Calculated properties

Compound  Space group  System  Functional  Remark  Result
Nb impurity at the Σ9 (114)[1-10] symmetric tilt grain boundary in body-centered cubic Mo  -  one solute per 0.84 nm² of boundary area  RPBE  only its sign in r2SCAN was checked against measurements  Rice-Wang strengthening energy per solute atom (positive = strengthening, negative = embrittling), solute in its most stable site on either fracture surface 0.38 eV
baddeleyite (ZrO2)  -  Cl_O-O_i pair, charge -1, on the O site with 3 Zr at 2.05 to 2.16 Å, atom: Cl with 4 Zr at 2.47 to 2.84 Å and 10 O at 2.53 to 3.05 Å, part of the defect  PBEsol ΔSCF on r2SCAN geometries  such values missed their lab check, which had only other elements  Cl 2p BE shift referenced to the chlorine-on-oxygen defect with charge +1 -0.60 eV
isolated neutral Cl–Cu atom pair  -  collision: head-on, energy: CM frame, electronic state: lowest found  scalar-relativistic r2SCAN  not checked against measurements  minimum internuclear distance at a collision energy of 1000 eV 0.4908 Å; minimum internuclear distance at a collision energy of 3000 eV 0.3275 Å
SiH3OC(CF3)(CHC(CF3)(O))* → SiH2OC(CF3)(CHC(CF3)(O))* + H* on Cu(111)  -  -  optB88-vdW//rev-vdW-DF2  not checked against measurements  ΔE_rxn (species adsorbed separately) -0.26 eV
amorphous indium-gallium oxide (1:5 In:Ga)  -  In atom (bonded to 6 O; 2.75 Å from the defect) at interstitial H (charge +1; as a hydroxyl; nearest metals Ga at 2.4 Å, Ga at 2.6 Å, In at 2.7 Å, Ga at 2.9 Å and Ga at 3.6 Å)  DFT (r2SCAN)  not checked against measurements; a learned potential made the glass; without the cell's charged background, about 0.2 eV higher per unit of positive charge; with the core hole its sign may differ  initial-state indium 1s core-electron binding energy minus its mean value in the film without defects 0.03 eV; In 1s binding energy shift in the initial-state approximation, relative to the same atom without the defect 0.16 eV
clean ruthenium (0001) surface  -  butylamine adsorbed, A = 1.01 nm², P = 10 Pa  transition-state theory on r2SCAN+rVV10  -  log10 θ_eq of the intact molecule at 250 °C, neglecting reactions 0.0
HfZrO4  Pc  interstitial H, net spin 1 μB at charge 0 and 0 μB at charge -1  hybrid DFT (HSE06)  one charge is never the lowest (negative U); a lower electronic state was found; such values missed their lab check  Franck–Condon energy E_FC in final charge state 0, from the ground-state geometry of initial charge state -1 2.05 eV; Franck–Condon energy E_FC in final charge state -1, from the ground-state geometry of initial charge state 0 3.20 eV
Al substituting for Ga together with added H near the amorphous SiO2/amorphous InGaZnO4 interface (structural model 2)  -  6.4 angstroms inside the InGaZnO4 (amorphous) from interface 1  hybrid DFT (HSE06)  one site in one model; shallow levels aren't counted  stable charge q between the valence and conduction band edges of a-InGaZnO4 1 e
InGaZnO4  P2/m  Hf_In-F_i pair, Ga and Zn ordered in rows, charge 0, on the In site with 6 O at 2.17 to 2.23 Å, atom: F with 1 Hf at 2.20 Å, 7 O at 2.27 to 2.69 Å, 2 Zn at 2.29 Å, 1 Ga at 2.32 Å and 2 In at 2.54 to 2.55 Å, part of the defect  PBEsol ΔSCF on r2SCAN geometries  such values missed their lab check, which had only other elements  F 1s BE shift referenced to the fluorine-on-oxygen defect with charge +1 -1.80 eV
aqueous cleavage of the B-N bond of B(OH)2-NHBH2 (a cluster model of boron nitride) by HF with H3O⁺  -  3 additional explicit water molecules, 1 M preassociated etchant, associative pathway  ωB97M-V/C-PCM//B3LYP-D4  this method missed its lab check  reactant-complex free energy at 25 °C, referenced to the free reactants 21.6 kJ/mol; activation free energy ΔG‡ from the isolated reactants to TS1 at 25 °C (H transfer with formation of the B-F bond) 63.7 kJ/mol; free-energy difference at 25 °C (first intermediate, an adduct, minus separated reactants) 47.5 kJ/mol; ΔG(IM2) relative to isolated reactants (adduct, T = 25 °C) 21.4 kJ/mol; ΔG(TS3, H transfer) vs. separated reactants at 25 °C 58.0 kJ/mol; ΔG(INT3, adduct) vs. separated reactants at 25 °C 40.8 kJ/mol
fragmentation of surface-bound CHNH into surface-bound CH and NH on the silicon-terminated (10-11) face of MoSi2 in its hexagonal form  -  -  harmonic transition-state theory on rev-vdW-DF2  this method missed its lab check on barriers; the barrier may be too low, as DFT didn't follow the whole path  log10 of the rate constant of the forward reaction in s⁻¹ at 200 °C 2.0; log10 of the rate constant of the forward reaction in s⁻¹ at 300 °C 4.0; log10 of the rate constant of the forward reaction in s⁻¹ at 400 °C 5.5; log10 of the backward rate constant in site⁻¹ s⁻¹ at 300 °C and unit coverages 0.4
HfF4(100) plus one HfF4 unit  -  reaction Hf* + F* + SiBr4(g) → HfBr* + SiFBr3(g) at the added Hf atom (originally bonded to 6 F), in-plane supercell area: 1.52 nm2  ωB97M-V//r2SCAN+rVV10  not checked against measurements  ligand uptake energy (negative = exothermic) -0.28 eV